Within the study of doping limits (r2SCAN+rVV10, against HSE06's band edges), ScBiTe3 (space group R3m) is found to have a CBM energy minus n-type Fermi-level pinning energy of 0.67 eV and a p-type doping limit above the VBM of -0.32 eV.

Cu4ScTh (space group F-43m) was studied in r²SCAN, where its B0 equals 108 GPa.

Within r²SCAN, Cd3Ga2Ge3O12 (space group Ia-3d) is found to have a mass per unit volume of 6.46 g/cm³, a signed distance to the hull of all other phases (positive above) of -30 meV/atom and a cohesive energy of 4.52 eV/atom.

Within r²SCAN, the (111) facet of NiFeB2 (space group Pmmn) (slab: large) is found to have a r²SCAN ΔE_ads(F) of -0.97 eV.

Within r²SCAN, Ta2K4Se9 (space group P2/c) is found to have a net spin moment of 0.00 μ_B/atom.

Gd3HfO5N (space group Cmc21) was studied in r²SCAN, where its mass per unit volume equals 8.55 g/cm³, its signed distance to the hull of all other phases (positive above) equals 68 meV/atom and its cohesive energy equals 7.09 eV/atom.

Within r2SCAN+D4, GaGeS2 (space group P-3m1) is found to have a net spin moment of 0.00 μ_B/atom.

Within r2SCAN+rVV10, the (021) facet of PbVO4H (space group Pc) is found to have a surface energy γ of 0.44 J/m2.